{"compound": "one N2 molecule on free-standing monolayer h-BN with a triangular nine-atom hole (six B and three N) whose 9 rim atoms each carry one H", "system": "physically adsorbed", "method": "HSE06-D3(BJ) on r²SCAN+rVV10 geometries", "calculated gap between the filled and empty levels at Γ (in a periodic sheet of 96 atoms) [eV]": 4.64}
{"compound": "wz-Al₀.₇₅Sc₀.₂₅N with a cation-site La concentration of 8.33%", "system": "(0001) film, ε_xx = ε_yy = -3%, single SQS cell (Al₃₂Sc₁₂La₄N₄₈)", "method": "DFT (PBEsol)", "remark": "the same calculation in HSE06 missed its lab check", "calculated band gap (counting any defect levels) [eV]": 2.60}
{"compound": "3C-SiC (space group F-43m) doped with 1.5×10²¹ cm⁻³ N occupying 3.12% of the C sites", "system": "periodically repeated neutral dopants, lattice constants fixed at the undoped r2SCAN values, no SOC", "method": "TASK on r²SCAN geometries", "remark": "not checked against measurements", "Fermi level above the conduction band edge (undoped host with as many electrons in rigid bands) [eV]": 0.688, "density of states at the Fermi level (undoped host with as many electrons in rigid bands) [per eV per cm³]": 3.7e+21}
{"compound": "reaction Mo(PhEt)2* + O* → Mo(cyclo[C(CHCH3)CHCHCHCHCH])(PhEt)* + OH* on Mo(111)", "system": "PhEt: ethylbenzene", "method": "rev-vdW-DF2", "C-H distance in the transition state (breaking bond) [Å]": 1.44, "H-O distance in the transition state (forming bond) [Å]": 1.30, "magnitude of the transition state's imaginary frequency (rigid slab) [cm-1]": 1456, "net Bader charge on the adsorbate in the transition state [e]": -2.08, "zero-point correction to the forward barrier [eV]": -0.15}